Formula & Space group & Case & Method & Remark & Lowest resonance frequency of phonon scattering from scattering phase shifts, sharp and broad resonances alike [THz] \\
\hline
alpha-Ga$_2$O$_3$ & - & substitutional zirconium impurity at the gallium site, charge +1 & PBEsol (partly with r2SCAN force constants) + T-matrix & not checked against measurements; the defect's scattering is probably a little low; a charged defect's resonance can depend on the cell's size & 3.9 \\
AlAs & - & substitutional hydrogen impurity at the arsenic site, neutral, H relaxed off the site, like an interstitial beside a vacancy & HSE06 (partly with r2SCAN force constants) + T-matrix & not checked against measurements & 4.5 \\
α-Al$_2$O$_3$ & - & substitutional hydrogen impurity at the oxygen site, charge -2, 1 unpaired electron, H relaxed off the site, like an interstitial beside a vacancy & r2SCAN + T-matrix & not checked against measurements; the defect's scattering is probably a little low; a charged defect's resonance can depend on the cell's size; leaves out scattering by the defect's spin or reorientation & 4.0 \\
zinc-blende BAs & - & iron at an interstitial site, charge +1, 3 unpaired electrons & HSE06 (partly with r2SCAN force constants) + T-matrix & not checked against measurements; leaves out scattering by the defect's spin or reorientation; rough, as its electronic state depends on the k-points & 4.1 \\
GaN & - & substitutional mercury impurity at the gallium site, charge -1 & HSE06 (partly with r2SCAN force constants) + T-matrix & not checked against measurements; the defect's scattering is probably a little low; a charged defect's resonance can depend on the cell's size; from a small supercell, whose images affect the defect strongly & 2.2 \\
4H-SiC & P6$_3$mc & substitutional gadolinium impurity at the silicon site, 4H polytype, quasi-cubic (k) Si site, charge -1 & r2SCAN + T-matrix & not checked against measurements; the defect's scattering is probably a little low; a charged defect's resonance can depend on the cell's size & 3.1 \\
GaAs & - & substitutional chromium impurity at the gallium site, neutral, 3 unpaired electrons & r2SCAN + T-matrix & not checked against measurements; leaves out scattering by the defect's spin or reorientation; rough, as its electronic state depends on the k-points & 0.99 \\
zinc-blende BN & - & iron at an interstitial site, charge +1, 1 unpaired electron & HSE06 (partly with r2SCAN force constants) + T-matrix & not checked against measurements; the defect's scattering is probably a little low; a charged defect's resonance can depend on the cell's size; leaves out scattering by the defect's spin or reorientation; from a small supercell, whose images affect the defect strongly; rough, as a distortion around the defect is nearly unstable & 4.2 \\
ZnO & - & substitutional niobium impurity at the zinc site, charge +3 & PBEsol (partly with r2SCAN force constants) + T-matrix & not checked against measurements; the defect's scattering is probably a little low; a charged defect's resonance can depend on the cell's size; the change in the bonds probably reaches beyond the atoms calculated & 2.0 \\
zinc-blende AlP & F$\bar{4}$3m & substitutional hydrogen impurity at the phosphorus site, neutral, H relaxed off the site, like an interstitial beside a vacancy & r2SCAN + T-matrix & not checked against measurements & 2.6 \\
C & Fd$\bar{3}$m & substitutional gold atom, neutral, 3 unpaired electrons & PBEsol (partly with r2SCAN force constants) + T-matrix & not checked against measurements; leaves out scattering by the defect's spin or reorientation; from a small supercell, whose images affect the defect strongly & 4.5 \\
diamond cubic Si & Fd-3m & Au on Si's site, charge -1 & HSE06 (partly with r2SCAN force constants) + T-matrix & not checked against measurements; rough, as its electronic state depends on the k-points; the force constants are rough & 1.8 \\
Ge & - & gold at an interstitial site, charge +1 & r2SCAN + T-matrix & not checked against measurements; rough, as an atom is too loosely held to be harmonic & 1.0 \\
baddeleyite-type HfO$_2$ & - & substitutional molybdenum impurity at the hafnium site, charge +2 & r2SCAN + T-matrix & not checked against measurements; the defect's scattering is probably a little low; a charged defect's resonance can depend on the cell's size; the host's anharmonic force constants fit less well than usual & 6.1 \\
zinc-blende Ge$_{0.5}$Si$_{0.5}$ & - & substitutional carbon impurity at the silicon site, ordered model, neutral & PBEsol (partly with r2SCAN force constants) + T-matrix & not checked against measurements; the real, disordered material conducts heat much less well & 4.4 \\
InAs & - & substitutional aluminum impurity at the indium site, neutral & r2SCAN + T-matrix & not checked against measurements; the host's gap nearly or wholly closes in this functional & 2.5 \\
beta-Si$_3$N$_4$ & P6$_3$/m & substitutional phosphorus impurity at the silicon site, charge -3, P relaxed off the site, like an interstitial beside a vacancy & PBEsol (partly with r2SCAN force constants) + T-matrix & not checked against measurements; the defect's scattering is probably a little low; a charged defect's resonance can depend on the cell's size; this method makes the pure crystal's conductivity far too high & 4.4 \\
wurtzite BeO & P6$_3$mc & substitutional carbon impurity at the beryllium site, charge -4, C relaxed off the site, like an interstitial beside a vacancy & HSE06 (partly with r2SCAN force constants) + T-matrix & not checked against measurements; the defect's scattering is probably a little low; a charged defect's resonance can depend on the cell's size & 5.5 \\
MgO & - & iron at an interstitial site, charge +3, 5 unpaired electrons & r2SCAN + T-matrix & not checked against measurements; the defect's scattering is probably a little low; a charged defect's resonance can depend on the cell's size; leaves out scattering by the defect's spin or reorientation & 2.9 \\
ZnTe & - & substitutional boron impurity at the zinc site, charge +1 & HSE06 (partly with r2SCAN force constants) + T-matrix & not checked against measurements; the defect's scattering is probably a little low; a charged defect's resonance can depend on the cell's size & 2.5 \\
bixbyite In$_2$O$_3$ & Ia$\bar{3}$ & phosphorus at an interstitial site, charge +5 & r2SCAN + T-matrix & not checked against measurements; the defect's scattering is probably a little low; a charged defect's resonance can depend on the cell's size; rough, as an atom is too loosely held to be harmonic & 1.3 \\